## SiC: 4H-SiC with 1 C and 1 N added, and 2 Si removed, structure bb7d85
r²SCAN results
energy relative to the starting structure: -7.85 eV

## monoclinic Ba2ZnPN [C2/m, monoclinic]
r2SCAN+rVV10 results
volume: 26.3 Å^3/atom

## monoclinic lead cadmium fluoride PbCdF4 [P2/c, monoclinic], element: F, temperature: 800, vacancies: 0
PET-MAD corrected by r2SCAN, by classical dynamics results
log₁₀ F tracer diffusivity (or upper bound) in the defect-free crystal at 800 K from MD with a DFT-corrected potential: -5.03 cm²/s
log₁₀ σ_F (ionic, 800 K, perfect crystal, value or upper limit): 0.19 log₁₀ of S/cm
Arrhenius activation energy of fluorine diffusivity in the pristine bulk crystal from MD simulations using a DFT-corrected machine-learning potential: 0.28 eV

## rhombohedral yttrium tin iodide Y2SnI2 [R-3m, rhombohedral]
optB86b-vdW results
volume: 34.4 Å^3/atom